First-principles data

Within r²SCAN+rVV10, the reaction MoO2(acac)2 → C10H13MoO6* + H* (by C-H scission, with the H going to the surface's N; MoO2(acac)2 = bis(acetylacetonato)dioxomolybdenum) on bare cubic-phase TaN(100) with a distortion (1.54 nm² cell) (remark: this method missed its lab check on barriers; crowded by its periodic images; other bonds change too; the ideal slab's distortion is peculiar to this cell) is found to have a largest barrier from a minimum on the path itself of 1.07 eV.